[r2SCAN meta-GGA] monoclinic ZrO2 in P21/c, Os on Zr's site, net spin 1 μB at charge +3 and 2 μB at charge +2 (remark: the host also self-traps holes; such energies were too low in their lab check): vertical photoionisation energy for hole release from charge state +3 = 0.98 eV
[dielectric-dependent range-separated hybrid r2SCAN] Cl on As's site in free-standing monolayer arsenene (buckled honeycomb) (remark: depends on the cell's size; the same atoms are lower as another defect; such values missed their lab check): (+1/0) defect level above the top of the valence band = 0.25 eV, (+1/0) defect level below the bottom of the conduction band = 2.83 eV, ε(+1/0) − E_vac = -6.04 eV
[CCSD(T)//ωB97X-D3(BJ)] SiFBr⁺ formation from gas-phase SiFBr2 (e⁻ + SiFBr2 → SiFBr⁺ + Br + 2e⁻) (remark: not checked against measurements): thermochemical threshold at 0 K = 11.87 eV
[RPBE + defect scattering theory] cubic CoSi2 (cobalt disilicide) in Fm-3m, point defect Cl_Co (remark: not checked against measurements): dilute-limit defect resistivity per at.% = 15.6 μΩ cm per at.%
[r2SCAN+rVV10] vitreous TiO2, reaction Ti-O + H2 → Ti-H + H-O of one molecule with one Ti-O bond, at one 1.92 Å bond picked as typical, with the attacked Ti bonded to 6 O, and the leaving O to 3 Ti at angles of 97° and 155° to the bond, at the transition state (remark: a learned potential made the glass; other bonds change too; reducing the cations instead may be far more favourable; the attacked bond doesn't fully break): imaginary-mode wavenumber with the rest of the host held rigid = 411 cm-1, Ti–O distance (attacked atom to leaving atom) = 2.92 Å, distance between the attacked Ti and the attacking H of the molecule = 1.71 Å, interatomic distance between the reacting molecule's attacking H and the migrating H = 1.64 Å, distance between the leaving O and the transferred H = 0.98 Å
[rev-vdW-DF2//r2SCAN+rVV10] clean tungsten (110) surface, reaction [C6H4N3]H* + HfCl4 → [C6H4N3]HfCl3* + HCl at a full inhibitor layer of benzotriazole (bound by benzotriazole → C6H5N3*; 2.0 per nm²), 1.48 nm² cell (remark: not checked against measurements): reaction energy from the separated reactants to the adsorbed products = -0.16 eV, reaction energy including product desorption, relative to the separated reactants = 0.27 eV
[rev-vdW-DF2//r2SCAN+rVV10] clean molybdenum (110) surface, reaction BuPO3H2 → PC4H11O2* + O* (BuPO3H2 = butylphosphonic acid), 1.12 nm² cell (remark: r2SCAN+rVV10 missed its lab check on barriers): reaction barrier from the adsorbed state = 0.72 eV, TS energy relative to separated reactants = -1.03 eV
[HSE06 hybrid DFT] wurtzite Al0.67Sc0.33N with Mg on 4.17% of the cation sites and Si on 4.17% of the cation sites, stress-free, one quasi-random Al28Sc16Si2Mg2N48 cell: longitudinal wave velocity along the c axis at constant electric displacement = 8.76 km/s
[B2GP-PLYP-D3(BJ)//ωB97X-D3(BJ)] H atom loss from gaseous InH3(AsH3) to form InH2(AsH3) (remark: not checked against measurements): bond dissociation energy (BDE) at 0 K = 3.02 eV
[HSE06 ΔSCF on r2SCAN geometries] diamond cubic elemental silicon in Fd-3m, Sb_Si-V_Si complex, charge -1, atom: Sb with 6 Si at 2.82 to 2.83 Å, part of the defect (remark: such values missed their lab check, which had only other elements; the ground state's spin is unsure; one k-point can split like atoms by about 0.3 eV): Sb 3d binding energy minus that of antimony substituting for silicon in charge state +1 = -0.77 eV
[ωB97X-D3(BJ)] gaseous Sn(tBu)(NMe2)2⁻, singlet, anion of: (tert-butyl)bis(dimethylamido)tin: q_Hirshfeld(Sn) = 0.15 e, net Hirshfeld charge on the tert-butyl fragment = -0.36 e, net Hirshfeld charge of each dimethylamido group = -0.39 e
[CCSD(T)//ωB97X-D3(BJ)] gas-phase reaction e + GeBr3 → GeBr2 + Br⁺ + 2e (remark: not checked against measurements): thermochemical threshold at 0 K = 13.09 eV
[HSE06 on r2SCAN geometries] amorphous InGaZnO4, Zn atom (with a share of the trapped electrons; neighbours O at 1.99, 1.99 and 2.17 Å; nearest metal Ga at 2.43 Å; 4.09 Å from the defect) at interstitial H (charge -1; as a hydroxyl; nearest metals In at 2.5 Å, Ga at 2.6 Å, Ga at 2.7 Å, In at 2.8 Å and Ga at 2.9 Å) (remark: such values missed their lab check; a learned potential made the glass; metals trap two of the electrons, and in HSE06 such forms are almost never as stable as charge +1): zinc-67 quadrupolar coupling C_Q = 27.4 MHz, EFG asymmetry parameter η = 0.68
[PBEsol ΔSCF on r2SCAN+rVV10 geometries] amorphous HfO2 with 6.7 F per nm², C atom (in C2H3O2; bonded to 2 O and C) of reacted acetic acid (split into C2H3O2 (on Hf) and H (on O)), coverage 0.84 per nm² (remark: not checked against measurements; one small patch, and a learned potential made the glass; the surface is metastable, as it has a lower form; other products may be lower; less sure, as electrons probably drifted into a level that the hole pulls down): C 1s core-level shift with respect to C bound to 2 O and another C in gaseous AcOH = -0.61 eV
[r2SCAN meta-GGA] bixbyite diindium trioxide in Ia-3, point defect P_In, charge +2, C2 symmetry, local vibrational mode: the 3rd highest of 4: kinetic energy distribution (KED) fraction for the P atom in the defect = 0.39, mode kinetic energy fraction on O at 1.59 Å from the defect P atom (higher value of 2 such neighbors) = 0.29, fraction of the mode's kinetic energy on an O atom 1.59 Å from the defect's P (smaller fraction of 2 such atoms) = 0.28, angle between ⟨110⟩ and the displacement of the defect P atom = 7 °
[HSE06 hybrid DFT] monoclinic gallium sesquioxide, N_O-V_O complex, charge 0, spin 1/2, on the O site with 3 Ga at a mean 1.91 Å and the O site with 4 Ga at a mean 2.01 Å, about Cs symmetry, nucleus: O with 3 Ga at 1.83 to 1.94 Å, 4.3 Å from the atom with the most spin (remark: this charge is never the stable one): ¹⁷O A-tensor eigenvalue of smallest magnitude = -8.29 MHz, ¹⁷O HFC principal value A_ii (second largest in magnitude) = -8.32 MHz, principal component of A(¹⁷O) with the largest absolute value = -9.73 MHz, core spin-polarisation contribution to A_iso(¹⁷O) = 0.16 MHz